Simulation summary

r2SCAN gives Sr2ZnAsN in P2_1/m (at 300 K) a frequency at which the normalised accumulated lattice thermal conductivity for 100 nm crystallites reaches 50% of 69 cm⁻¹ and a frequency at which the normalised accumulated lattice thermal conductivity for 100 nm crystallites reaches 90% of 140 cm⁻¹.
r2SCAN gives NaSr3TaO6 in R-3c (at 300 K) a frequency at which the normalised accumulated lattice thermal conductivity for 100 nm crystallites reaches 50% of 74 cm⁻¹ and a frequency at which the normalised accumulated lattice thermal conductivity for 100 nm crystallites reaches 90% of 207 cm⁻¹.
r2SCAN predicts that ZnGaAlO4 in Imma (at 300 K) has a frequency at which the normalised accumulated lattice thermal conductivity for 100 nm crystallites reaches 50% of 108 cm⁻¹ and a frequency at which the normalised accumulated lattice thermal conductivity for 100 nm crystallites reaches 90% of 309 cm⁻¹.
r2SCAN predicts that double perovskite NaGdMgWO6 (at 300 K) has a frequency at which the normalised accumulated lattice thermal conductivity for 100 nm crystallites reaches 50% of 61 cm⁻¹ and a frequency at which the normalised accumulated lattice thermal conductivity for 100 nm crystallites reaches 90% of 182 cm⁻¹.
r2SCAN+rVV10 gives Ca2CdAs2 in Cmc21 (at 300 K) a frequency at which the normalised accumulated lattice thermal conductivity for 100 nm crystallites reaches 50% of 46 cm⁻¹ and a frequency at which the normalised accumulated lattice thermal conductivity for 100 nm crystallites reaches 90% of 142 cm⁻¹.
r2SCAN predicts that SrMo2O4(AsO4)2 in P2_1/c (at 600 K) has a frequency at which the normalised accumulated lattice thermal conductivity for 100 nm crystallites reaches 50% of 71 cm⁻¹ and a frequency at which the normalised accumulated lattice thermal conductivity for 100 nm crystallites reaches 90% of 356 cm⁻¹.
r2SCAN+U predicts that FeGeO3 clinopyroxene (at 600 K) has a frequency at which the normalised accumulated lattice thermal conductivity for 100 nm crystallites reaches 50% of 77 cm⁻¹ and a frequency at which the normalised accumulated lattice thermal conductivity for 100 nm crystallites reaches 90% of 221 cm⁻¹.
r2SCAN predicts that Sr2ZrO4 in Pbam (at 600 K) has a frequency at which the normalised accumulated lattice thermal conductivity for 100 nm crystallites reaches 50% of 90 cm⁻¹ and a frequency at which the normalised accumulated lattice thermal conductivity for 100 nm crystallites reaches 90% of 277 cm⁻¹.